First-principles data

Formula, Symmetry, System, Theory, Remark, Electron band mass [m_0]
monoclinic RhAlBr6 (rhodium aluminum bromide), #5, -, mBEEF, doubtful, 3.27
tetragonal CsRbCaCl4 (cesium rubidium calcium chloride), #107, -, PBEsol, -, 0.43
Zn2ScIn3O8, R-3m, -, PBEsol, -, 0.23
monoclinic KSeO2Br, #11, -, PBEsol, doubtful, 0.50
tetragonal K2Mg2SbP, #99, periodic 1/1 multilayer, LDA, -, 0.17
tetragonal NaGaSiO4, #82, -, revTPSS, -, 0.46
monoclinic Bi4Te4I3Cl, #8, -, r2SCAN+D3(BJ), -, 0.27
NaGaGe, P63/mmc, -, r²SCAN, -, 0.40
orthorhombic CdInAlO4 (cadmium indium aluminum oxide), #74, -, PBEsol, -, 0.22
orthorhombic Sr-Cd-Bi compound Sr2CdBi2, #36, -, r²SCAN, -, 0.05
PtHgF6, R-3, -, TASK, -, 1.84
orthorhombic RbNa2AgO2 (rubidium sodium silver oxide), #58, -, r²SCAN, -, 0.85
Hf3ZrO8, P-43m, -, mTASK, -, 1.15
tetragonal SnGe2SiSe8, #81, -, LMBJ, -, 0.85
Sr3SbBr3, Pm-3m, -, GLLB-SC, -, 0.46
tetragonal AlB2N2P, #119, -, mBJ, -, 0.41